Computed values

Within r2SCAN+rVV10, fcc Al(100)/monoclinic Bi2In4S9(100) is found to have a minimum interfacial distance of 2.26 Å and an interface dipole barrier of -0.643 eV. Within r2SCAN+rVV10, cubic PbTe(100)/cubic ScN(100) is found to have a work per unit area to separate the interface into two free surfaces of 0.561 J/m2, a minimum interfacial distance of 3.27 Å and an interface dipole barrier of 0.229 eV.